DFT results

formula & space group & case & theory & remark & result \\
\hline
ordered MoSe₀.₅Te₁.₅ & P3m1, no. 156 & +2% uniaxial strain along [11-20] & r²SCAN+rVV10 & - & strain energy per atom 3.742 meV per atom; axial stress under uniaxial loading (tensile positive) 2.401 GPa \\
K5LiS6 & Amm2 & - & r2SCAN & - & calculated band gap 1.7 eV \\
AlFH₂ & P4/mmm, no. 123 & on the lattice of GaH2F & r2SCAN & without LO-TO splitting & ω_max(Γ) 1931 cm⁻¹ \\
Ga₂InP₂Sb & Imm2, no. 44 & - & PBE & - & calculated band gap 0.0 eV \\